Within r2SCAN+rVV10, a surface Si atom (bonded to 3 Si, and to O of the adsorbate; level with the adsorbate-free surface's top heavy atom) beside reacted acetone (turned into C3H7O (with H from the slab, on Si)) on Si(111), with one H on each top Si atom (coverage 0.87 per nm²) (remark: other products may be lower) is found to have a shortest bond length Si-Si of 2.34 Å, a longest bond length Si-Si of 2.36 Å and a bond length Si-O (to the adsorbate) of 1.65 Å.